Computed values

Within DFT (r2SCAN), the (001) surface of C-containing Ge at a relative Br chemical potential of −0.05 eV is found to have a γ_surf of 0.273 J/m², a threshold chemical potential for clearing of -0.854 eV, a distance in μ from phase coexistence of 0.76 eV and a segregation energy ΔE_seg of -0.277 eV.
P in Si(001) under +3% strain exposed to In at Δμ_In = −0.9 eV was studied in r2SCAN, where its γ_surf equals 1.41 J/m², its threshold chemical potential for clearing equals -0.704 eV, its distance in μ from phase coexistence equals 0.20 eV and its segregation energy ΔE_seg equals -1.35 eV.